{"formula": "Sr9In3O2", "sg": "P-3m1, #164", "case": "neutral In self-interstitial, pure-element reservoirs, 28-atom supercell", "xc": "hybrid DFT (HSE06)", "remark": "doubtful: it includes the strain energy of another functional's geometry", "E_form [eV]": 2.55}
{"formula": "MgZrTiO5", "sg": "Cm, #8", "case": "neutral vacancy on the Ti sublattice (site 2 of 2), pure-element reservoirs, 48-atom supercell", "xc": "r²SCAN+D3(BJ)", "remark": "doubtful: it includes the strain energy of another functional's geometry", "E_form [eV]": 13.29}
{"formula": "LaTa4O12", "sg": "Im-3m, #229", "case": "neutral interstitial H, pure-element reservoirs, 34-atom supercell", "xc": "r²SCAN+D3(BJ)-ATM", "E_form [eV]": 2.55}
{"formula": "Cd5STe4", "sg": "Cm, #8", "case": "neutral vacancy on the Cd sublattice (site 3 of 5), pure-element reservoirs, 30-atom supercell", "xc": "DFT (LDA)", "remark": "doubtful: it includes the strain energy of another functional's geometry", "E_form [eV]": 2.80}
{"formula": "NaCaCrH6", "sg": "F-43m, #216", "case": "neutral vacancy on the Ca sublattice, pure-element reservoirs, 36-atom supercell", "xc": "rMS-RPBEl", "remark": "doubtful: it includes the strain energy of another functional's geometry", "E_form [eV]": 6.26}
{"formula": "Mg2Th", "sg": "Fd-3m, #227", "case": "neutral Mg antisite on the Th site, 24-atom host supercell, Mg-rich regime", "xc": "DFT (r2SCAN)", "E_form [eV]": 0.20}
{"formula": "Ni3In2Bi", "sg": "P-6m2", "case": "neutral Ni-on-Bi antisite, 36-atom cell, from the pure elements", "xc": "hybrid DFT (HSE06)", "remark": "doubtful: it includes the strain energy of another functional's geometry", "E_form [eV]": 1.38}
{"formula": "Hf2Mo3Cr", "sg": "R-3m, #166", "case": "neutral Cr antisite on the Mo site, pure-element reservoirs, 24-atom supercell", "xc": "DFT (r2SCAN)", "E_form [eV]": 0.51}
{"formula": "Ti2NbPd9", "sg": "P4/mmm, #123", "case": "neutral vacancy on the Pd sublattice (site 3 of 4), pure-element reservoirs, 48-atom supercell", "xc": "SevenNet-0 (machine-learned potential)", "E_form [eV]": 1.49}
{"formula": "tetragonal antiperovskite Li2HOCl", "case": "neutral vacancy on the Li sublattice, pure-element reservoirs, 40-atom supercell", "xc": "rVV10", "E_form [eV]": 4.74}
{"formula": "Ga3As2Sb", "sg": "R3, #146", "case": "neutral vacancy on the Ga sublattice (site 4 of 4), pure-element reservoirs, 24-atom supercell", "xc": "PET-OMat-S (machine-learned potential)", "E_form [eV]": 2.63}
{"formula": "Mg2Au", "sg": "Pnma, #62", "case": "neutral vacancy on the Mg sublattice (site 2 of 2), 24-atom host supercell, Mg-rich regime", "xc": "DFT (r2SCAN)", "E_form [eV]": 1.25}
{"formula": "Sc3SnO", "sg": "Pm-3m, #221", "case": "neutral vacancy on the Sc sublattice, pure-element reservoirs, 35-atom supercell", "xc": "hybrid DFT (HSE06)", "remark": "doubtful: it includes the strain energy of another functional's geometry", "E_form [eV]": -0.41}
{"formula": "Ta5Ni4P4", "sg": "P-1, #2", "case": "neutral vacancy on the Ni sublattice, pure-element reservoirs, 26-atom supercell", "xc": "DFT (r2SCAN)", "E_form [eV]": 0.90}
{"formula": "Bi3TaO7", "sg": "C2221", "case": "neutral Ta vacancy, 44-atom cell, from the pure elements", "xc": "DFT (r2SCAN)", "E_form [eV]": 14.03}
{"formula": "Ni3Zn4", "sg": "P63/m", "case": "neutral Ni vacancy, 28-atom cell, Ni-rich", "xc": "BEEF-vdW", "remark": "doubtful: it includes the strain energy of another functional's geometry", "E_form [eV]": 0.82}
{"formula": "CrIr2Rh", "sg": "Amm2", "case": "neutral Cr vacancy (site 1 of 2), 32-atom cell, from the pure elements", "xc": "MACE-MPA-0 (machine-learned potential)", "E_form [eV]": 2.67}
{"formula": "V3Cr2Al2", "sg": "R-3m", "case": "neutral Al-on-Cr antisite, 28-atom cell, from the pure elements", "xc": "GAM", "remark": "doubtful: it includes the strain energy of another functional's geometry", "E_form [eV]": 0.05}
{"formula": "MgCd2Zn4Te7", "sg": "R3m", "case": "neutral Mg interstitial, 42-atom cell, from the pure elements", "xc": "SevenNet-l3i5 (machine-learned potential)", "E_form [eV]": 0.28}
{"formula": "Ta3Nb3AsP5", "sg": "Cm, #8", "case": "neutral vacancy on the Ta sublattice (site 1 of 3), pure-element reservoirs, 36-atom supercell", "xc": "DFT-PBEsol", "E_form [eV]": 4.10}
{"formula": "CaCuPtGe2", "sg": "I-4m2", "case": "neutral Pt-on-Ge antisite, 25-atom cell, from the pure elements", "xc": "rev-vdW-DF2", "remark": "doubtful: it includes the strain energy of another functional's geometry", "E_form [eV]": 0.21}
{"formula": "Sn7Ge7Si2", "sg": "P3m1, #156", "case": "neutral vacancy on the Ge sublattice (site 7 of 7), pure-element reservoirs, 48-atom supercell", "xc": "DFT (r2SCAN)", "remark": "doubtful", "E_form [eV]": 1.69}
{"formula": "Ba2IrAgN", "sg": "P4/mmm", "case": "neutral N vacancy, 30-atom cell, from the pure elements", "xc": "hybrid DFT (HSE06)", "remark": "doubtful: it includes the strain energy of another functional's geometry", "E_form [eV]": 3.72}
{"formula": "HgZn4STe4", "sg": "Cm, #8", "case": "neutral vacancy on the Zn sublattice (next to 4 Te), pure-element reservoirs, 30-atom supercell", "xc": "r²SCAN+SOC", "remark": "doubtful: it includes the strain energy of another functional's geometry", "E_form [eV]": 2.44}
{"formula": "TaMoRh3Co3", "sg": "P-6m2, #187", "case": "neutral Mo antisite on the Co site, pure-element reservoirs, 24-atom supercell", "xc": "DFT-PBEsol", "E_form [eV]": 0.80}
{"formula": "ZrAgCu", "sg": "P-6m2, #187", "case": "neutral vacancy on the Zr sublattice, pure-element reservoirs, 36-atom supercell", "xc": "hybrid DFT (HSE06)", "remark": "doubtful: it includes the strain energy of another functional's geometry", "E_form [eV]": 2.19}
{"formula": "NaCd2GaO4", "sg": "I-42m, #121", "case": "neutral O self-interstitial, pure-element reservoirs, 40-atom supercell", "xc": "hybrid DFT (HSE06)", "remark": "doubtful: it includes the strain energy of another functional's geometry", "E_form [eV]": 1.49}
{"formula": "TiW2MoAl12", "sg": "Pmm2, #25", "case": "neutral vacancy on the W sublattice (site 2 of 2), pure-element reservoirs, 32-atom supercell", "xc": "r²SCAN-L", "remark": "doubtful: it includes the strain energy of another functional's geometry", "E_form [eV]": 0.72}
{"formula": "La4Ni3Pb4", "sg": "R3, #146", "case": "neutral Ni antisite on the La site (7-fold site), pure-element reservoirs, 33-atom supercell", "xc": "DFT-PBEsol", "E_form [eV]": 0.81}
{"formula": "Y2TaPt9", "sg": "P4/mmm, #123", "case": "neutral vacancy on the Pt sublattice (site 2 of 4), pure-element reservoirs, 24-atom supercell", "xc": "hybrid DFT (HSE06)", "remark": "doubtful: it includes the strain energy of another functional's geometry", "E_form [eV]": 1.67}
{"formula": "CrPt4", "sg": "C2/m", "case": "neutral Pt vacancy (site 2 of 2), 30-atom cell, Cr-rich", "xc": "DFT-PBEsol", "E_form [eV]": 1.22}
{"formula": "Zr3TaC2N2", "sg": "R-3m", "case": "neutral N-on-C antisite, 32-atom cell, from the pure elements", "xc": "hybrid DFT (HSE06)", "remark": "doubtful: it includes the strain energy of another functional's geometry", "E_form [eV]": -1.06}